BaCuAl2 (space group R3m) was studied in DFT-r2SCAN, where its plasma frequency equals 4.00 eV, its rms electron group velocity at E_F equals 5.26 ×10⁵ m/s, its ρ_0 × λ equals 18.4 ×10⁻¹⁶ Ω m², its min. plasma freq. equals 2.75 eV, its maximum plasma energy ħω_p equals 4.50 eV and its product of resistivity and electron mean free path along the most favourable axis equals 15.3 ×10⁻¹⁶ Ω m². La3Co2Ge2 (space group Immm) was studied in DFT-r2SCAN, where its mean atomic volume equals 23.8 Å³/atom. Ba2LaGaSe5 (space group P-1) was studied in r2SCAN+rVV10, where its stiffness matrix element C45 equals -1.3 GPa, its stiffness matrix element C46 equals -0.5 GPa and its stiffness matrix element C56 equals 0.2 GPa. Within DFT-r2SCAN, Au3Ba2Pd (space group Pmm2) is found to have a stiffness matrix element C11 of 57.5 GPa, a stiffness matrix element C12 of 32.9 GPa, a stiffness matrix element C13 of 32.7 GPa, a stiffness matrix element C22 of 94.2 GPa, a stiffness matrix element C23 of 68.5 GPa and a stiffness matrix element C33 of 93.6 GPa.